SrPr2Sc2O7 (strontium praseodymium scandium oxide) (I4/mmm, tetragonal) | GW (G0W0 from r2SCAN) (remark: 4f levels left out) | theoretical energy gap 5.65 eV
Rb2Zn3RuF12 (rubidium zinc ruthenium fluoride) (R-3m, rhombohedral) | hybrid DFT (HSE06) | theoretical energy gap 2.61 eV
ZnAuTe2 (zinc gold telluride) (I-42d, tetragonal) | hybrid DFT (HSE06) | theoretical energy gap 0.00 eV
KSbClF3 (Pbca, orthorhombic) | hybrid DFT (HSE06) | theoretical energy gap 5.83 eV
Sc5Au2In4 intermetallic (Pbam, orthorhombic) | DFT (r2SCAN) | theoretical energy gap 0.00 eV
CuAuSe3S (P21/m, monoclinic) | DFT (r2SCAN) | theoretical energy gap 0.10 eV
Cs2MnI2Br4 (I4/mmm, tetragonal) | hybrid DFT (HSE06) | theoretical energy gap 0.61 eV
Mn2CuSn2 intermetallic (Pmma, orthorhombic) | DFT (r2SCAN) | theoretical energy gap 0.00 eV
Sr2La3Co4FeO15 (R3m) | hybrid DFT (HSE06) | theoretical energy gap 0.00 eV
Ag4Al7 (P1) | DFT (r2SCAN) | theoretical energy gap 0.00 eV
RbKSe5 (rubidium potassium selenide) (Cm, monoclinic) | hybrid DFT (HSE06) | theoretical energy gap 1.48 eV
BaSr2FeO5 (barium strontium iron oxide) (Immm, orthorhombic) | hybrid DFT (HSE06) | theoretical energy gap 0.00 eV